rhombohedral TlTmS2 (No. 166) was studied in HSE06 (remark: 4f levels left out), where its computed band gap equals 1.85 eV.
Cu at an interstitial site in orthorhombic AgGaTeSe (No. 24) was studied in the study of a defect (r2SCAN+rVV10, against HSE06's band edges), where its E_f(defect) at EF = (EV + EC)/2 for the most favorable chemical potentials equals 1.13 eV and its interstitial E_f at EF = Eg/2 (elemental chemical potential) equals 0.96 eV.
the (10-11) rhombohedral TaBe3 surface (No. 166) was studied in r2SCAN, where its surface energy per unit area equals 2.99 J/m2.
the (210) tetragonal Ho2Tl3 surface (No. 83) was studied in r2SCAN, where its surface energy per unit area equals 0.82 J/m2.
Within r2SCAN+rVV10, the (10-13) surface of La3N2 (P-3m1) is found to have a surface energy per unit area of 0.82 J/m2.
orthorhombic ZrSnO4 (No. 65) was studied in r2SCAN, under hydrostatic pressure, where its bulk modulus under hydrostatic pressure equals 206 GPa.
the (121) tetragonal FePd4 surface (No. 87) was studied in r2SCAN (remark: on (121), S next to Fe and Pd, H to Pd), where its DFT-r2SCAN reaction barrier for H2S dissociation from the adsorbed molecular precursor equals 0.20 eV and its r2SCAN transition-state energy for H2S dissociation equals -0.52 eV.
the (0001) CoSn-type NiIn surface (non-spin-polarized) was studied in r2SCAN, where its work function Φ equals 4.22 eV.
Within r2SCAN, NiSi2 (Fm-3m) is found to have a G of 58 GPa and a Young's modulus of elasticity of 156 GPa.
Within r2SCAN, orthorhombic La3Zn2Ga9 (No. 71) is found to have a calculated density of 6.90 g/cm^3, an energy above the convex hull of competing phases of 61 meV atom⁻¹, a cohesive energy of 3.43 eV atom⁻¹ and a DOS(EF) of 0.31 per eV per atom.
monoclinic ZnMnO(PO4) (No. 15) was studied in r2SCAN+U, where its calculated density equals 4.25 g/cm^3 and its energy above the convex hull of competing phases equals 25 meV atom⁻¹.
Within r2SCAN, triclinic ordered Mg0.125Zn1.875SiO5 (No. 1) is found to have a magnetization M of 0.00 μB/atom.
Within r2SCAN, the (112) tetragonal Nb4GaB surface (No. 124) is found to have a surface energy per unit area of 2.61 J/m2.
In15ReSe16S8 (P1) was studied in r2SCANh, where its formation enthalpy equals -0.61 eV atom⁻¹.
Within a learned potential (on structures that it relaxed and DFT didn't), triclinic Fe9O10 (No. 2) (ion: Cu, by: interstitial, directions: 1) (remark: here with no correction for the supercell's size) is found to have a lowest barrier to long-range interstitial Cu migration from a machine-learned interatomic potential of 1.804 eV.
triclinic La8V7WO32 (No. 1) was studied in PBEsol, where its calculated density equals 5.47 g/cm^3 and its energy above the convex hull of competing phases equals 36 meV atom⁻¹.
Within DD-RSH-CAM, tetragonal KBe4P3 (No. 123) is found to have a computed band gap of 1.51 eV.
the (001) monoclinic Zr8N5 surface (No. 12) was studied in r2SCAN, where its surface energy per unit area equals 2.38 J/m2.
tetragonal ErVO4 (No. 141) was studied in DD-r2SCANH (remark: 4f levels left out), where its smallest vertical gap relative to the band gap Eg, both from DD-r2SCANH equals 0.00 eV.
BiCd2O2(AsO4) (Cmc21) was studied in HSE06, where its computed direct band gap equals 3.73 eV and its bandgap calculated with spin–orbit coupling (SOC) equals 3.69 eV.
Within r2SCAN, ZrCoCd (Cmcm) is found to have a maximum on-site magnetic moment of 1.17 Bohr magnetons, a volume magnetization μ0M of 0.00 T, a magnitude of the spin polarisation of the Fermi-level density of states of 0.00 % and an E(lowest non-FM order) − E(FM) of -6 meV per magnetic atom.
A neutral vacant O site in orthorhombic Cd2BeO3 (No. 36) (O-rich limit) was studied in r2SCAN, where its E_form equals 3.06 eV.
Within r2SCAN, tetragonal In2GeS (No. 122) (temperature: 300, doping: 20) is found to have an n-type power factor anisotropy at room temperature (best-axis peak over worst-axis value at the same doping) of 1.1, a complexity factor (p-type, 10²⁰ carriers/cm³, 300 K) of 4.8 and a p-type power factor anisotropy at room temperature (best-axis peak over worst-axis value at the same doping) of 1.3.
Within r2SCAN, hexagonal Nb3AlC2 (No. 194) is found to have a computed band gap of 0.00 eV.
gamma-Mg2GeO4 was studied in r2SCAN, with faces that a learned potential relaxed and DFT didn't, where its 5 nm particle formation energy from slabs optimized with a machine learning potential rather than DFT equals -2.423 eV atom⁻¹.
Within r2SCAN+rVV10, LaRuGa3 (I4mm) is found to have a calculated density of 7.64 g/cm^3, an energy above the convex hull of competing phases of 106 meV atom⁻¹, a cohesive energy of 4.54 eV atom⁻¹ and a DOS(EF) of 0.55 per eV per atom.
Within r2SCAN+rVV10, 1T-IrTe2 is found to have a formation enthalpy of -0.31 eV atom⁻¹.
triclinic Zr9VO20 (No. 1) was studied in r2SCAN+U (remark: the magnetic order is undecided), where its maximum on-site magnetic moment equals 0.80 Bohr magnetons, its volume magnetization μ0M equals 0.03 T and its E(lowest non-FM order) − E(FM) equals 0.0 meV per magnetic atom.
Within r2SCAN, triclinic ordered Ba0.875Sr0.125Al2O4 (No. 1) is found to have a magnetization M of 0.00 μB/atom.
hexagonal Eu2Y (No. 194) was studied in r2SCAN+rVV10, where its magnetization M equals 0.19 μB/atom.
Within r2SCAN+rVV10, rhombohedral TmBiPo3 (No. 166) (non-spin-polarized) (remark: 4f levels left out) is found to have a computed band gap of 0.57 eV.
Within G0W0@r2SCAN, rhombohedral InGeSe (No. 166) is found to have a one-shot GW band gap of 0.79 eV.